DFT results

N diffusion along the Σ5 (001) twist grain boundary in bcc Mo; r2SCAN meta-GGA (remark: this method missed its lab check); segregation energy from the energetically most favorable site in bulk molybdenum (negative if exothermic) -2.69 eV